At the MACE-MPA-0 (machine-learned potential) level, tetragonal Ti<sub>3</sub>HfCN<sub>3</sub> (space group I4mm, no. 107) shows a min. optical phonon freq. at Γ (imag. as negative) of 185.1 1/cm.
At the r2SCAN meta-GGA level, InCrO2 (space group R-3m) shows a density of states within about 0.2 eV of the Fermi energy of 0.017 states/eV per atom and a largest local spin magnetic moment μ<sub>spin</sub> of 2.602 Bohr magnetons.
According to r2SCAN meta-GGA, trigonal ordered Ga<sub>0.5</sub>Al<sub>0.5</sub>N (space group P3m1, no. 156) ((10-10) biaxial strain, ε = -1.2%) has a c lattice constant of 5.035 Å, a mass per unit volume of 4.823 g/cm³, a ⟨d<sub>NN</sub>⟩ of 1.893 Å, a minimum first-shell distance around Ga of 1.924 Å, a maximum first-shell bond length around gallium of 1.951 Å and a perpendicular strain ε<sub>⊥</sub> along the (10-10) normal of 0.743 %.
According to r2SCAN meta-GGA, orthorhombic NbMo (space group Cmm2, no. 35) has an a of 3.213 Å, a lattice parameter b of 4.584 Å, a c lattice constant of 13.60 Å, a mass per unit volume of 9.391 g/cm³ and a ⟨d<sub>NN</sub>⟩ of 2.740 Å.
According to HSE06 hybrid DFT, trigonal Pb<sub>4</sub>Cd<sub>2</sub>Se<sub>5</sub>Te (space group P-3m1, no. 164) ((0001) biaxial strain, ε = +0.75%) has an a of 4.327 Å, a c lattice constant of 20.86 Å, a mass per unit volume of 7.738 g/cm³, a ⟨d<sub>NN</sub>⟩ of 3.019 Å, a minimum first-shell distance around Te of 3.041 Å and a maximum first-shell bond length around tellurium of 3.041 Å.
According to MN12-SX, triclinic AgBi<sub>3</sub>S<sub>6</sub> (space group P-1, no. 2) (+1.6% [010] uniaxial strain, lateral dimensions fixed) has a calculated energy gap of 0.0 eV.
According to HSE06 hybrid DFT, monoclinic SnSi<sub>4</sub>Ge<sub>2</sub>C (space group Pm, no. 6) ((001) biaxial strain, ε = +1%) has a calculated energy gap of 0.0 eV.
At the DFT (PBEsol) level, tetragonal RaAuTeF (space group P4/nmm, no. 129) shows a min. optical phonon freq. at Γ (imag. as negative) of -47.70 1/cm.